{"formula": "Th3In", "sg": "Pm-3m", "case": "(111) surface", "xc": "r²SCAN+rVV10", "specific surface energy [J/m²]": 1.33}
{"formula": "AlCaNdO4(001) surface", "sg": "I4mm", "xc": "r²SCAN+U", "remark": "may be polar", "specific surface energy [J/m²]": 1.36}
{"formula": "Mg2ScZn(110) surface", "sg": "F-43m", "xc": "DFT-r2SCAN", "specific surface energy [J/m²]": 1.03}
{"formula": "AlInTe4Zn(101) surface", "sg": "I-4", "xc": "DFT-r2SCAN", "specific surface energy [J/m²]": 0.41}
{"formula": "SSi(101) surface", "sg": "Pnma", "xc": "r²SCAN+rVV10", "specific surface energy [J/m²]": 0.09}
{"formula": "GeSnTe2(010) surface", "sg": "Pm", "xc": "r²SCAN+rVV10", "specific surface energy [J/m²]": 0.39}
{"formula": "C2Ta2Zr(001) surface", "sg": "Immm", "xc": "DFT-r2SCAN", "specific surface energy [J/m²]": 2.78}
{"formula": "AgCuZnGeTe4", "sg": "I-4", "case": "(101) surface", "xc": "DFT-r2SCAN", "specific surface energy [J/m²]": 0.35}
{"formula": "Mg4TeSe3", "sg": "R3m", "case": "(11-20) surface", "xc": "DFT-r2SCAN", "specific surface energy [J/m²]": 0.46}
{"formula": "Ir3Ti4(1-11) surface", "sg": "P-1", "xc": "DFT-r2SCAN", "specific surface energy [J/m²]": 2.11}
{"formula": "Hg2SSe(102) surface", "sg": "P-4m2", "xc": "r²SCAN+rVV10", "specific surface energy [J/m²]": 0.31}
{"formula": "Ni4Sc3Si4(114) surface", "sg": "Immm", "case": "no spin", "xc": "r²SCAN+rVV10", "specific surface energy [J/m²]": 2.13}